PBEsol ΔSCF on r2SCAN+rVV10 geometries run on bare GaN(10-10), surface N atom (bonded to 3 Ga, and to Si of the adsorbate; 0.1 Å above the adsorbate-free surface's top heavy atom) beside reacted SiH(NMe2)3 (split into C4H13N2Si (on Ga and N) and C2H6N (on Ga)), coverage 1.01 per nm² (remark: its lab check passed, but had no case like this; other products may be lower) finished: EB(N 1s) (adsorbate-free surface E_vac = 0, calibrated to one experimental line) = 402.52 eV, N 1s CLS relative to the substrate component = 0.44 eV
HSE06 + one-dimensional multiphonon theory run on beta-Ga2O3 (C2/m), interstitial O, net spin 0 μB at charge 0 and 1 μB at charge -1, in a metastable form at charge 0 (remark: one charge is never the lowest (negative U); one vibration describes it poorly; the host also self-traps holes; other routes probably dominate; such values missed their lab check badly, and real capture can be far faster) finished: direct MPE hole capture cross section at 300 K (initial charge -1) = 4.4e-16 cm², direct MPE hole capture cross section at 150 K (initial charge -1) = 3.5e-16 cm², direct MPE hole capture cross section at 450 K (initial charge -1) = 6.9e-16 cm², hole capture coefficient Cp at 300 K by direct multiphonon capture, initial charge state -1 = 2.7e-09 cm³/s, activation energy of the hole capture cross section near 300 K for charge state -1 = 0.02 eV
rev-vdW-DF2 run on alpha-cristobalite SiO2 (101) surface carrying 4.9 × 10¹⁴ single silanols/cm², band of the antisymmetric Si-O stretch of O bonded to two Si (one mode per cell) at the reacting site before the step O-SiMe3* + SiH2Cl2 → O-SiH2Cl* + SiMe3Cl (earlier: SiMe3(NMe2) binds at O-H and loses NMe2 as HNMe2), slab model with a cell area of 1.6 nm² (remark: not checked against measurements) finished: integrated IR absorption intensity per cell, polarised along the surface normal = 300 km/mol
r2SCAN+rVV10 run on otherwise uncovered Si(001)-2×1 surface, one Ge atom buried just below the reacting site, reaction GeH3* → GeH2* + H* (decomposition of an adsorbed fragment; the group's H moves to a surface Si atom that is two bonds from its site) at the two atoms of one dimer (Si-GeH3 and Si-H), 2.36 nm² simulation cell finished: TS distance between the H and Si atoms that become bonded = 1.56 Å, TS bond length of the Ge–H bond that is cleaved = 2.13 Å, lower bound on the size of the imaginary frequency along the reaction coordinate at the TS = 238 cm⁻¹
RPBE on rescaled r2SCAN geometries run on PtAl2 (Fm-3m), free-standing 0.83 nm thick (110) film, 4 atomic layers, 300 K, current along [001] (remark: not checked against measurements) finished: width-normalised Sharvin conductance GSh/W = 6.68 G₀/nm, ballistic conductance normalised to cross-sectional area = 0.613 ×10¹⁵ S/m², area-normalized ballistic conductance relative to bulk = 0.682, (σ/τ)/(σ/τ)_bulk at equal constant τ = 0.472
r2SCAN+rVV10 run on Br/GaAs(110) with 3.0 Br atoms nm⁻² adsorbed on the originally clean surface, in-plane supercell area: 1.35 nm2 (remark: a rebuilt layer, which a real surface needn't reach; from a provisional projection) finished: mean ICOHP for Br-Ga pairs where the added Br binds to 1 Ga = -6.25 eV, ICOBI-derived mean bond order of Br–Ga bonds formed by added Br having 1 Ga in the first coordination shell = 0.95
r2SCAN+rVV10 run on hydroxylated α-Al2O3(0001), with 15.3 bridging OH per nm², reaction O-H* + Sn(OMe)4 → O-Sn(OMe)3* + MeOH (first ligand exchange), 1.37 nm² cell (remark: not checked against measurements) finished: reactant adsorption energy (negative if bound) = -2.10 eV, energy of reaction ΔEr (reactants and products both separated) = -1.30 eV, overall reaction energy at the most favourable site found (isolated reactants → isolated products) = -1.97 eV, reaction energy ΔE from non-interacting reactants to adsorbed products, desorption not included = -2.10 eV, energy change on desorption of the product molecule (adsorbed → gas) = 0.80 eV
r2SCAN+rVV10 run on monolayer Si2SeTe in the SnS structure, Si and Se on top, Si and Te at the bottom, zigzag-polarized form, at the polar phase's lattice (remark: not checked against measurements; the gap closes away from the polar form, so it's sensitive to the k-mesh) finished: relative energy (polar phase set to zero) = 356.87 meV per 4-atom cell